First-principles data

| crystal | symmetry | theory | volume [Å³/atom] |
|---|---|---|---|
| Rb5TlSe4 | Pmmn | r2SCAN+rVV10 | 42.5 |